1. In3Ga3B2As8 [#6], Si substituting for In (site 1 of 3), on 1 of 6 sublattice sites: LDA (remark: doubtful) total spin moment m_s of the cell 0.000 μB, maximum site-projected spin moment 0.000 μB
2. Zr6GaBi2 [P-62m], neutral Zr vacancy (12-fold site), 27-atom cell, from the pure elements: GGA-PBEsol formation energy 2.44 eV
3. TiMoC [R3m], (11-20) surface, 9.1 Å film: HISS (remark: doubtful: it includes the strain energy of another functional's geometry) surface formation energy 3.27 J/m2
4. Co3PdNi2 [#123]: PBEsol+DMFT largest paramagnetic-state d-shell local moment at long times 1.484 μB, maximum short-time (τ = 0) d-shell moment 1.827 μB, quasiparticle mass enhancement 1/Z 3.764
5. NiSn2 [Pnma], (010) surface, 4.0 Å film: HSE06 (remark: doubtful) N(E) within ~0.2 eV of E_F 0.519 states/eV per atom
6. Sc3Pd2Cu [P-3m1]: HSE12 N(E) within ~0.4 eV of E_F 0.483 states/eV per atom
7. Cd6S5Se [#1], As substituting for S (site 2 of 3), on 1 of 15 sublattice sites: HSE06 calculated widest gap in the density of states around E_F 0.768 eV, calculated gap between the highest occupied and lowest unoccupied levels 0.756 eV, total spin moment m_s of the cell 1 μB, maximum site-projected spin moment 0.395 μB
8. MnIr5Sn6 [#150], distant dopant pair: r²SCAN N(E) within ~0.4 eV of E_F 0.466 states/eV per atom, DOS spin polarization near E_F -12.18 %, total spin moment m_s of the cell 7.487 μB, maximum site-projected spin moment 3.888 μB, energy of the pair relative to the two isolated defects 0.017 eV
9. Ni5Ge (110) [#67], 8.1 Å thick layer: HSE06 calculated VBM–CBM gap 0.00 eV
10. cubic perovskite BaMoO3, Te substituting for Mo, on 1 of 8 sublattice sites: GGA-PBEsol (remark: doubtful: the cell's symmetry or starting geometry may have kept it from a lower structure) ΔE_sub 5.09 eV
11. KNaS [P4/nmm], neutral K vacancy, 24-atom cell, from the pure elements: GGA-PBEsol formation energy 2.99 eV
12. K2TiRuO6 [Fm-3m], neutral Ti vacancy, 40-atom cell: r²SCAN N(E) within ~0.4 eV of E_F 0.237 states/eV per atom
13. Ta7Nb9 [#221]: rev-vdW-DF2 N(E) within ~0.4 eV of E_F 1.409 states/eV per atom
14. BaMgAg [#129], neutral Ag monovacancy, 24-atom supercell: r²SCAN N(E) within ~0.4 eV of E_F 0.745 states/eV per atom
15. HfTiMoCo (110) [#216], 8.8 Å thick layer: HSE06 work function 4.22 eV
16. BeH2 (110) [#122], 5.6 Å thick layer: GGA-PBEsol surface formation energy 1.02 J/m2